Simulation summary

monoclinic potassium diuranate (P2$_{1}$/c), hole carriers by r2SCAN + SOC => Seebeck coefficient at 600 K (doping 1e+18 per cm³) 713 μV/K, Seebeck coefficient at 600 K (doping 1e+19 per cm³) 514 μV/K, Seebeck coefficient at 600 K (doping 1e+20 per cm³) 318 μV/K, Seebeck coefficient at 600 K (doping 1e+21 per cm³) 132 μV/K
Ba2AuInO4 (P4/mmm), electrons by r2SCAN + SOC => Seebeck coefficient at 600 K (doping 1e+18 per cm³) -659 μV/K, Seebeck coefficient at 600 K (doping 1e+19 per cm³) -461 μV/K, Seebeck coefficient at 600 K (doping 1e+20 per cm³) -267 μV/K, Seebeck coefficient at 600 K (doping 1e+21 per cm³) -95 μV/K
wurtzite CdSe (P63mc), holes by HSE06 + SOC => Seebeck coefficient at 600 K (doping 1e+18 per cm³) 603 μV/K, Seebeck coefficient at 600 K (doping 1e+19 per cm³) 406 μV/K, Seebeck coefficient at 600 K (doping 1e+20 per cm³) 216 μV/K, Seebeck coefficient at 600 K (doping 1e+21 per cm³) 81 μV/K
orthorhombic Te$_{2}$SO$_{7}$ (Pmn2$_{1}$), conduction electrons by r2SCAN + SOC => Seebeck coefficient at 600 K (doping 1e+18 per cm³) -715 μV/K, Seebeck coefficient at 600 K (doping 1e+19 per cm³) -517 μV/K, Seebeck coefficient at 600 K (doping 1e+20 per cm³) -322 μV/K, Seebeck coefficient at 600 K (doping 1e+21 per cm³) -145 μV/K
BiS2 (C2/m), holes by HSE06 + SOC => Seebeck coefficient at 600 K (doping 1e+18 per cm³) 640 μV/K, Seebeck coefficient at 600 K (doping 1e+19 per cm³) 443 μV/K, Seebeck coefficient at 600 K (doping 1e+20 per cm³) 254 μV/K, Seebeck coefficient at 600 K (doping 1e+21 per cm³) 93 μV/K
monoclinic Sr$_{2}$MgTeO$_{6}$ (C2/m), hole carriers by HSE06 + SOC => Seebeck coefficient at 600 K (doping 1e+18 per cm³) 791 μV/K, Seebeck coefficient at 600 K (doping 1e+19 per cm³) 593 μV/K, Seebeck coefficient at 600 K (doping 1e+20 per cm³) 395 μV/K, Seebeck coefficient at 600 K (doping 1e+21 per cm³) 202 μV/K
monoclinic Ca$_{3}$AlN$_{3}$ (P2$_{1}$/c), conduction electrons by HSE06 + SOC => Seebeck coefficient at 600 K (doping 1e+18 per cm³) -456 μV/K, Seebeck coefficient at 600 K (doping 1e+19 per cm³) -263 μV/K, Seebeck coefficient at 600 K (doping 1e+20 per cm³) -96 μV/K, Seebeck coefficient at 600 K (doping 1e+21 per cm³) -76 μV/K
tetragonal LiGeBO$_{4}$ (I-4), conduction electrons by r2SCAN + SOC => Seebeck coefficient at 600 K (doping 1e+18 per cm³) -515 μV/K, Seebeck coefficient at 600 K (doping 1e+19 per cm³) -319 μV/K, Seebeck coefficient at 600 K (doping 1e+20 per cm³) -141 μV/K
YMgScS4 (Imma), electrons by r2SCAN + SOC => Seebeck coefficient at 600 K (doping 1e+18 per cm³) -532 μV/K, Seebeck coefficient at 600 K (doping 1e+19 per cm³) -337 μV/K, Seebeck coefficient at 600 K (doping 1e+20 per cm³) -171 μV/K, Seebeck coefficient at 600 K (doping 1e+21 per cm³) -90 μV/K
monoclinic AgGa(SO$_{4}$)$_{2}$ (C2/m), hole carriers by HSE06 + SOC (remark: The holes are so heavy that they may hop rather than move in bands, which the calculation assumes) => Seebeck coefficient at 600 K (doping 1e+18 per cm³) 806 μV/K, Seebeck coefficient at 600 K (doping 1e+19 per cm³) 608 μV/K, Seebeck coefficient at 600 K (doping 1e+20 per cm³) 409 μV/K, Seebeck coefficient at 600 K (doping 1e+21 per cm³) 208 μV/K
orthorhombic K$_{2}$SnO$_{2}$ (P2$_{1}$2$_{1}$2$_{1}$), hole carriers by HSE06 + SOC => Seebeck coefficient at 600 K (doping 1e+18 per cm³) 660 μV/K, Seebeck coefficient at 600 K (doping 1e+19 per cm³) 462 μV/K, Seebeck coefficient at 600 K (doping 1e+20 per cm³) 268 μV/K, Seebeck coefficient at 600 K (doping 1e+21 per cm³) 100 μV/K
orthorhombic Hg$_{2}$CdSe$_{2}$S (Cmc2$_{1}$), hole carriers by r2SCAN + SOC (remark: The undoped crystal's own electrons and holes change the coefficient by 10 μV/K or more up to 10¹⁹ per cm³ at 300 K, up to 10¹⁹ at 600 K and up to 10²⁰ at 900 K, and the second set's often at heavier doping and lower temperature too. Those values, of which some even have their sign reversed, hang on the gap, and on giving electrons and holes the same relaxation time. r2SCAN usually makes a gap too narrow. HSE06 gives these bands a gap of 0.54 eV) => Seebeck coefficient at 600 K (doping 1e+18 per cm³) -95 μV/K, Seebeck coefficient at 600 K (doping 1e+19 per cm³) 102 μV/K, Seebeck coefficient at 600 K (doping 1e+20 per cm³) 229 μV/K, Seebeck coefficient at 600 K (doping 1e+21 per cm³) 99 μV/K
rhombohedral InAlAs$_{2}$ (R3m), hole carriers by HSE06 + SOC => Seebeck coefficient at 600 K (doping 1e+18 per cm³) 516 μV/K, Seebeck coefficient at 600 K (doping 1e+19 per cm³) 325 μV/K, Seebeck coefficient at 600 K (doping 1e+20 per cm³) 172 μV/K, Seebeck coefficient at 600 K (doping 1e+21 per cm³) 67 μV/K
chalcopyrite GaAlAs2 (I-42d), electrons by r2SCAN + SOC => Seebeck coefficient at 600 K (doping 1e+18 per cm³) -627 μV/K, Seebeck coefficient at 600 K (doping 1e+19 per cm³) -430 μV/K, Seebeck coefficient at 600 K (doping 1e+20 per cm³) -242 μV/K, Seebeck coefficient at 600 K (doping 1e+21 per cm³) -98 μV/K
HgMoO4 (C2/c), electrons by HSE06 + SOC => Seebeck coefficient at 600 K (doping 1e+18 per cm³) -718 μV/K, Seebeck coefficient at 600 K (doping 1e+19 per cm³) -520 μV/K, Seebeck coefficient at 600 K (doping 1e+20 per cm³) -326 μV/K, Seebeck coefficient at 600 K (doping 1e+21 per cm³) -154 μV/K
Cu2HgSiTeS3 (Cm), holes by r2SCAN + SOC (remark: The undoped crystal's own electrons and holes change the coefficient by 10 μV/K or more up to 10¹⁸ per cm³ at 600 K and up to 10¹⁹ at 900 K, and the second set's often at heavier doping and lower temperature too. Those values, of which some even have their sign reversed, hang on the gap, and on giving electrons and holes the same relaxation time. r2SCAN usually makes a gap too narrow. HSE06 gives these bands a gap of 1.21 eV) => Seebeck coefficient at 600 K (doping 1e+18 per cm³) 282 μV/K, Seebeck coefficient at 600 K (doping 1e+19 per cm³) 496 μV/K, Seebeck coefficient at 600 K (doping 1e+20 per cm³) 308 μV/K, Seebeck coefficient at 600 K (doping 1e+21 per cm³) 134 μV/K